Simulation summary

With transition-state theory on rev-vdW-DF2//r²SCAN+rVV10, we obtain for the reaction O-[C4H12NSi]* + HfCp(OMe)3 → O-Hf(C5H5)(OMe)2* + [C4H12NSi]OMe (HfCp(OMe)3 = (cyclopentadienyl)trimethoxohafnium) at a full inhibitor layer of bis(dimethylamino)dimethylsilane (bound by SiMe2(NMe2)2 + H* → SiC4H12N* + C2H7N; 2.1 per nm²), less one molecule per cell, on amorphous SiO2 with 4.1 OH/nm² (at a gas pressure of 10 Pa, in a 1.45 nm² simulation cell) (remark: not checked against measurements; from a constrained structure, not a true saddle; one patch of a glass that a learned potential made; the reference layer relaxed to a lower form; the slab has a lower form; with estimated vibrations) a log10 of the net rate per site in s⁻¹, ignoring competing reactions (150 °C) of -16.4, a log10 of the net rate per site in s⁻¹, ignoring competing reactions (250 °C) of -14.3 and a log10 of the net rate per site in s⁻¹, ignoring competing reactions (350 °C) of -12.8.